Computed values

We ran HISS on F on O's site in amorphous In-Zn oxide (In:Zn = 2:1) (at an O site originally bonded to Zn at 1.87 Å, In at 2.04 Å, Zn at 2.05 Å) (remark: a learned potential made the glass; not checked against measurements; one site in one model) and found that its energy change on filling the oxygen vacancy from ½F2 (charge 0 before and +1 after, Fermi level at the conduction band edge, negative if favourable) is -4.02 eV and its energy change on filling the oxygen vacancy from ½F2 (charge +2 before and +1 after, Fermi level at the conduction band edge, negative if favourable) is -5.68 eV. We ran PBEsol + Boltzmann transport with a constant relaxation time on HfCuSiAs (P4/nmm) (r2SCAN lattice parameters and atomic positions) (remark: the same calculation in r2SCAN missed its lab check on Hall coefficients for a constant mean free path; a component's sign depends on the scattering that is assumed; so anisotropic that a polycrystal's value can lie far from the mean) and found that its 295 K ordinary Hall coeff. (low field, B along a, − for electrons, + for holes) is -4.11 ×10⁻¹⁰ m³/C, its ordinary Hall resistivity per unit field ρ_H/B at 295 K for weak B along c (negative for electron-like conduction) is 3.79 ×10⁻¹⁰ m³/C and its directional mean of the ordinary Hall coefficient for ω_cτ ≪ 1 at 295 K (R_H < 0 for electrons) is -1.47 ×10⁻¹⁰ m³/C. When the second intermediate species in Si–N bond rupture through attack of H2F3⁻ on Si(NH2)3-N(SiH3)2 (a molecular model of silicon nitride) in aqueous medium (3 further explicit waters, etchant at 1 mol/L, associative path; at this point: adduct) is calculated with B3LYP-D4/C-PCM, the internuclear distance of the scissile Si–N bond to the leaving group is 1.881 angstrom, the silicon–fluorine distance in the new bond is 1.717 angstrom and the ∠(new ligand–central atom–leaving group) is 88 °. When the band of the O-Si stretch of SiH2 bonded to Cl and O (one mode per cell) at the reacting site after the step O-H* + SiH2Cl2 → O-SiH2Cl* + HCl on hydroxylated α-Al2O3(0001) surface with 15.3 bridging OH groups per nm² (cell area 1.4 nm²) is calculated with rev-vdW-DF2 (remark: not checked against measurements; the product may have lower forms), the IR intensity per cell with the field normal to the surface is 86 km/mol.